wurtzite GaN in P63mc, Tc on Ga's site, charge +2, spin 1, about C3v symmetry, nucleus: Ga with 4 N at 1.93 to 2.03 Å, 3.26 Å from the atom with the most spin, mean of 3 alike; DD-PBE0 on HSE06 geometries; C$_Q$(⁶⁹Ga): 27.0 MHz; spin-up minus spin-down electron count in the atom's Voronoi cell: 0.012 electrons
beta-gallium oxide, Mg–Mg defect pair (Mg$_\text{Ga}$–Mg$_\text{Ga}$), charge +1, spin 3/2, on the Ga site with 6 O at a mean 2.00 Å and the Ga site with 6 O at a mean 2.00 Å, about C1 symmetry, nucleus: Ga with 4 O at 1.80 to 1.91 Å, 1.91 Å from the atom with the most spin; DD-PBE0 on HSE06 geometries; C$_Q$(⁶⁹Ga): 31.1 MHz; spin-up minus spin-down electron count in the atom's Voronoi cell: -0.005 electrons